Computed values

AsIn3P2 (100) surface (Imm2, orthorhombic), 8.4 Å thick film
functional: PBEsol
calculated smallest direct gap: 1.127 eV

Co4GeSi3 (R3), Cu substituting for Ge, 1 in 4
functional: PBE
remark: doubtful: the moment doesn't fit the electron count, so bands are partly filled on this k-mesh
net spin moment of the cell: 2.752 μB
largest spin moment on one atom: 0.226 μB

In2Ga3AlSbAs5 (Cm)
functional: vdW-DF
remark: doubtful: it includes the strain energy of another functional's geometry
energy of formation: -0.23 eV per atom

TaW (P2/m), (010) surface, 20.4 Å film
functional: r2SCAN
work function: 4.83 eV

indium(III) nitride, slab model of the (110) surface, t ≈ 8 Å, outermost In atoms replaced with Ti
functional: PBEsol
mean distance to the nearest neighbour: 2.112 Å
height between the outermost atoms: 6.521 Å
distance from a replaced site to the nearest atom of the rest of the film: 1.931 Å

chromium(VI) oxide (Ama2, orthorhombic), vanadium-for-Cr substitution, with 12.5% vanadium
functional: LDA
net spin moment of the cell: 1 μB
largest spin moment on one atom: 0.675 μB

MoSSe (Cm, monoclinic), 2D slab, 1-layer
functional: r²SCAN+rVV10
energy of formation: -0.84 eV per atom

IrNiSi2 (Pmc21), (010) surface, 6.0 Å film
functional: PBE
mean distance to the nearest neighbour: 2.300 Å
distance between the film's outermost nuclei: 4.865 Å
shortest distance between two atoms: 2.300 Å